First-principles data

Within HSE06, a neutral P vacancy in TaNb3As2P2 in C2 (32-atom cell, from the pure elements) (remark: doubtful: it includes the strain energy of another functional's geometry) is found to have a formation energy of 4.93 eV.
Within MACE-MPA-0+D3(BJ) (machine-learned potential), a neutral In vacancy defect (site 7 of 8) in monoclinic As1 In8 P3 Sb4 in Pm, no. 6 (32-atom cell, from the pure elements) is found to have a formation energy of 1.94 eV.
Within AM05, the neutral H interstitial in monoclinic Au4 Cu1 in C2/m, no. 12 (30-atom cell, Au-rich) (remark: doubtful: it includes the strain energy of another functional's geometry) is found to have a formation energy of 0.59 eV.
Within HSE06, neutral Ti on the Li site in tetragonal Ba1 Li2 O4 Ti1 in I-42m, no. 121 (32-atom cell, from the pure elements) (remark: doubtful: it includes the strain energy of another functional's geometry) is found to have a formation energy of 2.82 eV.
Within mBEEF, a neutral Ga vacancy defect (next to 2 As and 2 P) in orthorhombic As1 Ga4 P3 in P222$_{1}$, no. 17 (32-atom cell, from the pure elements) (remark: doubtful: it includes the strain energy of another functional's geometry) is found to have a formation energy of 4.14 eV.
Within MACE-MPA-0 (machine-learned potential), the neutral H interstitial in monoclinic Ag7 Ca3 Pd2 in C2/m, no. 12 (36-atom cell, from the pure elements) (remark: doubtful) is found to have a formation energy of -0.20 eV.
Within PBEsol, a neutral Hf vacancy defect in rhombohedral C2 Hf1 Ta1 in R-3m, no. 166 (28-atom cell, from the pure elements) is found to have a formation energy of 6.60 eV.
Within r2SCAN, a neutral Ge vacancy (site 6 of 7) in Ge7Si4C in Cm (36-atom cell, from the pure elements) is found to have a formation energy of 3.31 eV.